DFT results

Calculations on In2Al2P3Sb [R3m] (+1% biaxial strain in the (11-20) plane) with r2SCAN meta-GGA yield an energy relative to the unstrained cell of 2.203 meV/atom and a mean in-plane stress, positive in tension of 1.387 GPa. With r2SCAN meta-GGA, we obtain for L12 CrPd3 [Pm-3m] a density of states within about 0.4 eV of the Fermi level of 1.108 states/eV per atom and a largest spin moment on one atom of 3.573 μB. Calculations on Ag1 Cl4 Cs5 [I4/mmm] (+1.6% uniaxial strain along [001]) with PBEsol+D3(BJ) yield a theoretical band gap of 1.23 eV. Calculations on Al1 Bi1 H1 Na1 [P63mc] with DFT (PBEsol) yield an elastic Debye temperature of 215.4 K.